## RuCoNiAl3 (space group P4mm)
PBEsol results
lowest q = 0 optical phonon frequency ν_opt (minus sign if imaginary): 140.1 cm-1

## SrPdBr6 (space group R-3)
r²SCAN results
lowest q = 0 optical phonon frequency ν_opt (minus sign if imaginary): 52.66 cm-1

## InCuGeS4 (space group I-4, no. 82)
r²SCAN results
lowest q = 0 optical phonon frequency ν_opt (minus sign if imaginary): 84.14 cm-1
ε∞ (isotropic average): 6.673
directionally averaged long-wavelength refractive index: 2.583

## Zr4Ta3TiGe4 (space group I-42m)
PET-MAD-S 1.6 (machine-learned potential) results
lowest q = 0 optical phonon frequency ν_opt (minus sign if imaginary): 55.85 cm-1